First-principles data

HSE06@PBE gives the (100) facet of gallium aluminum phosphide Ga2AlP3 (Imm2, #44) (7.7 Å thick film) a computed Eg of 2.01 eV.

DFT-PBEsol predicts that TaNbMoP3 (Amm2) has an average volume per atom of 15.0 Å^3/atom.

DFT (LDA) predicts that TiGe3O8 (P3m1, #156) (remark: doubtful: it includes the strain energy of another functional's geometry) has an enthalpy of mixing ΔH_mix from the P63/mmc end members TiO2 and GeO2 of -39.15 meV per atom.

SevenNet-0 (machine-learned potential) predicts that zirconium-site bismuth (Bi_Zr) in zirconium titanium selenide ZrTiSe4 (P2/m, #10) (doped at 1 in 4, biaxially strained by +2.4% in the (100) plane) (remark: doubtful: it includes the strain energy of another functional's geometry) has a substitution energy E_sub of 3.48 eV.

DFT-PBEsol predicts that In substituting for Rh in RhPtO4 (Cmmm) (1 in 4) has a lattice parameter a of 6.389 Å, a cell parameter along the b axis of 6.442 Å, a lattice parameter c of 3.162 Å, a mean distance between the dopant and its 6 nearest neighbours of 2.078 Å and a change in average atomic volume of 2.917 %.

MACE-MPA-0 (machine-learned potential) gives the magnesium zinc cadmium oxide Mg3Zn2CdO6 (Pm, #6) an average volume per atom of 13.0 Å^3/atom.

PET-MAD-S 1.6 (machine-learned potential) predicts that a neutral tungsten interstitial (W_i) in tungsten carbide W2C (Pbcn, #60) (supercell size: 24 atoms, chemical potential limit: W-rich) has a formation energy of 7.81 eV.

DFT-r2SCAN gives a neutral oxygen vacancy (V_O) in scheelite HfGeO4 (24-atom supercell, referenced to the pure elements) a formation energy of 4.43 eV.

WC predicts that a neutral Bi vacancy (site 1 of 2) in PbBi2ZrO6 (R3) (30-atom cell, from the pure elements) (remark: doubtful: it includes the strain energy of another functional's geometry) has a formation energy of 3.66 eV.

DFT-PBE gives zirconium-site scandium (Sc_Zr) in hafnium zirconium oxide HfZrO4 (P-4m2, #115) (1 of 4 replaced) a substitution energy E_sub of 2.55 eV.

revPBE gives a neutral Ge-on-Sn antisite (site 4 of 4) in Sn4GeSeTe4 (Cm) (30-atom cell, from the pure elements) (remark: doubtful: it includes the strain energy of another functional's geometry) a formation energy of 0.24 eV.

DFT-PBE gives InGaSb2 (C2) (remark: doubtful: it includes the strain energy of another functional's geometry) an E_f of -0.13 eV per atom.

DFT (LDA) predicts that Ga5NP3As(100) (Imm2, #44) (7.5 Å thick film) has an electron affinity χ of 4.73 eV.

DFT (LDA) predicts that TiMoN2 (P-3m1) has a density of states within about 0.2 eV of the Fermi energy of 0.268 states/eV per atom and a mean carrier speed at the Fermi energy of 3.696 10⁵ m/s.

DFT-PBE gives a neutral antimony interstitial (Sb_i) in indium gallium aluminum antimonide In2GaAlSb4 (Pm, #6) (32-atom supercell, referenced to the pure elements) (remark: doubtful) a formation energy of 2.13 eV.

DFT-r2SCAN gives GeO2(001) (I41/amd, #141) (13.7 Å thick film) a computed smallest direct gap of 0.552 eV. Experimentally, bulk GeO2 (rutile, P42/mnm) has a band gap of 4.68 eV.

HSE06+D3(BJ)-ATM predicts that the (11-20) facet of indium gallium zinc oxide InGaZnO4 (R3m, #160) (8.4 Å thick film) has an ionization potential of 7.10 eV.

MACE-MPA-0 (machine-learned potential) gives Sr2CaPbO (P4/mmm) a compression modulus of 47 GPa.

HSE03 gives the (100) facet of titanium tin oxide TiSnO4 (I-4m2, #119) (3.8 Å thick film) a computed smallest direct gap of 4.743 eV.

DFT-PBEsol predicts that Ge3Si(11-20) (P3m1, #156) (H-terminated 5.9 Å slab) has an electron affinity χ of 3.07 eV.

DFT-PBEsol predicts that TiWGe2Si2(110) (F222, #22) (8.2 Å thick film) has a WF of 4.29 eV.

DFT-PBE predicts that the cadmium manganese sulfide CdMnS2 (R3m, #160) (remark: not the ground state) has an average volume per atom of 24.1 Å^3/atom.

DFT-PBE predicts that a neutral oxygen vacancy (V_O) in O3-NaScO2 (28-atom supercell, referenced to the pure elements) has a formation energy of 6.58 eV.

DFT-PBE gives intermetallic IrCu2Al3(100) (Cmmm, #65) (6.3 Å thick film) a WF of 4.78 eV.